Computed values

| Compound | Space group | Method | Remark | net magnetization [μB per atom] |
|---|---|---|---|---|
| ZnGe2Se | R3m | r2SCAN | - | 0.00 |
| Ir2Pt4InSn | P4/mmm | r2SCAN | - | 0.00 |
| ζ-V4C3 | - | r2SCAN | - | 0.00 |
| PdSr2O3 | Immm | r2SCAN | - | 0.00 |
| Cu2Ba2KRb3 | P3 | r2SCAN | - | 0.00 |
| In4Rh3Ru | R3 | r²SCAN+rVV10 | - | 0.00 |
| La2Hf2O5S2 | I4/mmm | r2SCAN | - | 0.00 |
| TiCaBaO4 | P21/c | r2SCAN | - | 0.00 |
| AlBS3 | C2/m | r2SCAN | - | 0.00 |
| TaMgN2 | I41/amd | r2SCAN | - | 0.00 |
| ZnPr2Ge4 | Pnma | r2SCAN | 4f moments left out | 0.00 |
| M-yttrium niobate | - | r²SCAN+rVV10 | - | 0.00 |
| TiNb2O6 | P321 | r2SCAN | - | 0.22 |
| magnesium thioaluminate (MgAl2S4) | I-4 | r2SCAN | - | 0.00 |
| ZnGe2F6 | P-3 | r2SCAN | - | 0.00 |
| AlLaN2 | P31 | HSE06 | - | 0.00 |
| ThSb2O7 | Imma | HSE06 | - | 0.00 |
| PbSb2O6-type strontium metaantimonate | P-31m | HSE06 | - | 0.00 |
| Pt5AsSe3 | Pc | r2SCAN | - | 0.00 |
| Ca2Pb | Pnma | r²SCAN+rVV10 | - | 0.00 |
| HfSc3Si4O13N | C2/m | r2SCAN | - | 0.00 |
| CoLi2Si3 | P63/mmc | r2SCAN | - | 0.00 |
| PoTe | Cmcm | rev-vdW-DF2 | - | 0.00 |
| AlHg2KTe4 | P3121 | r2SCAN | - | 0.00 |